{"compound": "YMnBi2", "space_group": "P-3m1", "method": "r²SCAN", "elastic shear modulus [GPa]": 27, "Young's modulus [GPa]": 69}